formula  symmetry  system  theory  remark  result  experiment
anhydrite-type NaO₄Cl  -  -  MACE-MPA-0 (machine-learned potential)  -  ΔE_f -0.75 eV atom⁻¹  formation enthalpy -92.2 kcal/mol
Ta₂NbIr  Fm3̄m, no. 225  (110) surface plane, 9.0 Å thin film  optB86b-vdW  doubtful: it includes the strain energy of another functional's geometry  surface energy 2.84 J m-2  -
HfSn₃O₈  Cmmm, no. 65  neutral interstitial H (Hᵢ), 24-atom host supercell, chemical potentials taken from the elemental phases  PBEsol  doubtful: it includes the strain energy of another functional's geometry  defect formation enthalpy ΔH_f 0.69 eV  -
In₂SSe₂  -  In-site Pb (Pb_{In}) (next to 1 S and 3 Se) in a sheet, Pb doping level: 12.5%  PBEsol  doubtful: the moment doesn't fit the electron count, so bands are partly filled on this k-mesh  net spin magnetisation per cell 0.556 μ_B; largest on-site spin moment 0.067 μ_B  -